DFT results

We ran r²SCAN+rVV10//rev-vdW-DF2 on the reaction SiH2Br* → SiH2* + Br* on Si-terminated Mo5Si3(110) (remark: not checked against measurements) and found that its energy change of the surface reaction, each species adsorbed on its own is -0.24 eV.